Compound; Space group; Case; Method; Remark; Result
Zn and Ge co-doped wurtzite GaN (8.33% and 8.33% of cation sites, respectively); -; stress-free, one quasi-random Ga40Zn4Ge4N48 cell, uniform polarization reversal through the layered hexagonal structure; r²SCAN+rVV10; "this method missed its lab check; real films switch at far lower fields"; "Ec,int from the path's maximum slope, forward direction 39.2 MV/cm; backward-switching intrinsic Ec, from the steepest gradient of the energy–polarization path 39.6 MV/cm"
interstitial O near the interface of amorphous HfO2 on amorphous Al2O3; -; 4.4 Å into the amorphous HfO2 from interface 2, bonded to 1 Hf + 2 O at charge +2, bonded to 3 Hf at charge -2; HSE06 hybrid DFT; "one site in one model; not converged with the cell's size; this method missed its lab check"; "E(0/-2) − EV, with EV of amorphous HfO2 1.27 eV; Ec − E(0/-2), amorphous HfO2 4.29 eV; E(0/-2) − EV, with EV of amorphous Al2O3 1.01 eV; Ec − E(0/-2), amorphous Al2O3 4.43 eV"
InN (11-20) surface, otherwise clean; -; "reaction H2(g) + CH3* → H* + CH4(g) (exchange with a surface group; the molecule's H atom bonds to the surface group's C atom, and the rest of the molecule stays on the surface) at a surface In atom, a neighbouring N bears H, 1.40 nm² cell"; HSE06-D3(BJ)//r²SCAN+rVV10; not checked against measurements; "precursor-state adsorption energy before reaction (negative = bound) -0.16 eV; E_rxn (separated products vs. separated reactants) 0.12 eV; product-complex energy relative to the separated reactants (products adsorbed, not yet desorbed) -0.27 eV; energy of desorption of the gaseous product 0.38 eV"
zincblende CdS; F-43m, #216; nickel interstitial defect (Ni_i); DD-RSH-CAM; "a lower state may be missing; less sure for a partly filled d or f shell; this method missed its lab check"; "trap level Et − Ev (2+/1+) 2.20 eV; trap depth Ec − Et (2+/1+) 0.48 eV"
reactant complex (RC) of the protolysis Zr(OH)F3(g) + H2O(g) → Zr(OH)2F2(g) + HF(g); -; singlet; ωB97X-D3(BJ); -; "entropy change from the isolated reactants at 298 K and 1 bar -131.2 J/(mol K); total Hirshfeld charge of the reactant 1 fragment -0.22 e"
(101)-oriented alpha-cristobalite SiO2 with 4.9 Q3 Si-OH surface sites per nm²; -; "band of the rock of CH3 bonded to C (mixed with the skeletal bend at O bonded to two Al and C; skeletal bend at Al bonded to C and three O; the 5th highest in wavenumber of 5 such; 3 modes per cell) at the reacting site after the step O-SiMe3* + [AlMe2(OiPr)]2 → O-Al2Me3(OiPr)2* + SiMe4 (earlier: SiMe3(NMe2) binds at O-H and loses NMe2 as HNMe2), 1.6 nm² cell"; rev-vdW-DF2; "such values missed their lab check in r2SCAN+rVV10; the product may have lower forms; less sure, as it couples to atoms that were held"; intensity-weighted average harmonic wavenumber 418 1/cm
Nb(110) + 9.8 Br/nm² (adsorbed on the bare surface); -; 0.92 nm² cell; r²SCAN+rVV10; -; "average Bader charge on added Br atoms coordinated to 3 Nb -0.59 e; ⟨d(Br–Nb)⟩ for added Br bonded to 3 Nb 2.687 Å"
cubic tungsten nitride (WN); Pm-3m, #221; Nb_i migration; optB86b-vdW on r²SCAN geometries; "not checked against measurements; a lower path may be missing"; "migration energy along [001] 6.80 eV; Em (3D), upper bound 7.46 eV; highest saddle-point energy along the Nb diffusion path relative to bulk Nb 5.83 eV"
amorphous In-Ga-O with In:Ga = 3:1; -; "O atom (of a hydroxyl; neighbours In at 2.14 Å (which has 6 O), In at 2.24 Å (6 O); H at 0.982 Å; 0.98 Å from the defect) at interstitial H (charge -1; as a hydroxyl; nearest metals In at 2.6 Å, In at 2.6 Å, In at 2.7 Å, In at 2.7 Å and In at 3.1 Å)"; r²SCAN ΔSCF; "a learned potential made the glass; metals trap two of the electrons, and in HSE06 such forms are almost never as stable as charge +1; includes a lasting rearrangement of the glass; without the cell's charged background, about 0.2 eV higher per unit of positive charge"; oxygen 1s core-level binding energy minus its mean value in the film without defects 1.06 eV
ZrO2:Nd (6.25 cat%) in the monoclinic P21/c phase with compensating V_O on 1.56% of sites; -; clamped to the polar phase's (111) plane at +2% biaxial strain, in its own lowest orientation, one quasi-random Zr30Nd2O63 cell; r²SCAN+rVV10; -; "average transverse effective charge Z*T of Nd 4.18 e; average transverse effective charge Z*T of Zr 5.29 e; average transverse effective charge Z*T of O -2.65 e"
wurtzite GaN; P63mc, #186; sulfur–manganese defect pair (SN–MnGa), net spin 3 μB at charge +2 and 4 μB at charge +1; HISS; "the pair isn't bound at some charges; this method missed its lab check"; "trap level Et − Ev (2+/1+) 0.30 eV; trap depth Ec − Et (2+/1+) 3.76 eV"
rutile (TiO2); -; substitutional silver on the titanium site (AgTi), charge -2, spin 1/2, about C2h symmetry, nucleus: Ti with 6 O at 1.81 to 2.03 Å, 2.95 Å from the atom with the most spin, mean of 2 alike; HSE06 hybrid DFT; hardly checked against measurements for such a metal; "principal titanium-47 hyperfine parameter closest to zero 0.57 MHz; principal titanium-47 hyperfine parameter of intermediate magnitude 0.69 MHz; ⁴⁷Ti principal hyperfine coupling constant (largest in magnitude) 0.82 MHz; core correction A1c to the isotropic ⁴⁷Ti HFCC -0.39 MHz"
BN; -; recoiling N atom, hexagonal BN structure, bonded to 3 B, 192-atom cell at 0 K, at r2SCAN+rVV10's lattice, kicked along [0.16 -1 0.84 0.47], 60° from pointing at a bonded neighbour, on a line that passes 1.0 Å from the N atom 4.2 Å ahead, one trajectory after a recoil of 24.8 eV; HSE06 on r²SCAN geometries; not checked against measurements; total formation energy of the relaxed residual defects 11.11 eV
amorphous In-Zn-O with In:Zn = 1:5; -; "Zn atom (bonded to 4 O; 3.32 Å from the defect) at an O vacancy (charge +2; the missing O was bonded to 4 Zn; nearest metals Zn at 1.9 Å, Zn at 2.2 Å, Zn at 2.5 Å, Zn at 2.5 Å and Zn at 3.3 Å)"; LAK on r²SCAN geometries; "such values missed their lab check; a learned potential made the glass"; C_Q (e²qQ/h) of ⁶⁷Zn -7.7 MHz
gas-phase abstraction Cu(hfac)(vtms) + CH3 → Cu(Si(CH2)(CH3)2(CHCH2))(hfac) + CH4; -; hfac: hexafluoroacetylacetonate, vtms: vinyltrimethylsilane, SiC5H12; transition-state theory with Eckart tunneling on ωB97M-V//ωB97X-D3(BJ); not checked against measurements; "log10(k∞/k_coll) at 100 °C -9.9; log10(k∞/k_coll) at 200 °C -9.1; log10(k∞/k_coll) at 300 °C -8.4; log10(k∞/k_coll) at 400 °C -7.8"
tetragonal P42/nmc HfO2 with Al and V substituting 3.12% and 3.12% of the cations, respectively; -; stress-free, one quasi-random Hf30AlVO64 cell; HSE06 on r²SCAN+rVV10 geometries; "not checked against measurements; the tetragonal cell is distorted, and is tetragonal only on average"; "HOMO energy relative to the polar Pca2_1 phase, anion-aligned -0.11 eV; conduction band minimum relative to that of the polar Pca21 phase (aligned at the anions) 0.55 eV"
gas-phase dissociation PdH(hfac)⁻ → PdH⁻ + hfac; -; hfac: hexafluoroacetylacetonato; ωB97M-V//ωB97X-D3(BJ); not checked against measurements; dissociation energy D_0 4.29 eV
the aqueous cleavage of the Si-H bond of SiH2(OH)-H by HF; -; 3 further explicit waters, etchant at 1 mol/L, associative path; r²SCAN-D4/SMD//B3LYP-D4; "this method missed its lab check; the change with temperature is unreliable"; base-10 logarithm of the per-bond Eyring rate in s⁻¹ at 80 °C and an etchant concentration of 1 mol L⁻¹ 4.9
O-site N with added H close to the a-Al2O3/a-InGaZnO4 interface; -; 0.2 Å into the amorphous InGaZnO4 from interface 1; r2SCAN meta-GGA; "one site in one model; includes a wider rearrangement of the stack; not checked against measurements"; E_bind (> 0 if bound) relative to interstitial H 4.7 Å into amorphous InGaZnO4, EF at CBM (a-InGaZnO4) 0.78 eV
an extra Sn atom in organosilicate glass (SiCOH) with one methyl group to each Si; -; charge +1, mean over cells' lowest sites; r2SCAN meta-GGA; "this method missed its lab check; the glass is a bond-switching model"; nearest-neighbour distance from Sn 2.34 Å
otherwise H-passivated (110) surface of Si; -; band of the scissor of SiH2 bonded to Cl and Ge (one mode per cell) at the reacting site after the step SiH2Cl2(g) → SiH2Cl* + Cl* (at two bonded surface atoms (bare Si and bare Ge)), 1.3 nm² cell; DFT (PBEsol); the product may have lower forms; wave number (harmonic) 869 1/cm
removal of PH3 from gaseous Cr(CO)5(PH3) to leave Cr(CO)5; -; -; r²SCAN-D4//ωB97X-D3(BJ); not checked against measurements; bond cleavage energy at 0 K 1.54 eV
bare Al(111) surface; -; ordered monolayer of the thiol C12H10S (R-SH → RS* + ½ H2, R = biphenyl-4-yl), 3.63 molecules per nm², 1 per cell; BEEF-vdW on rev-vdW-DF2 geometries; "this kind of calculation missed its lab check; such changes were mostly too negative; a thicker slab binds a little more weakly"; work-function modification Δϕ due to the coating -0.52 eV
unsupported 6-cation-layer (001) slab cleaved from ferroelectric o-ZrO2 (Pca21); -; polar axis c, 1×2 cell, with 2 × (OH⁻ added on the positive face and H⁺ added on the negative face), doped with 2 Y for Zr and 1 O vacancy per 53 Å² cell, dopants in the outermost cation layer at the polarization's negative face; LDA on r²SCAN+rVV10 geometries; "not checked against measurements; includes a lasting rearrangement of the host; sensitive to the arrangement of H"; doping-induced change in the vacuum level difference (positive polar surface minus negative polar surface) -0.81 eV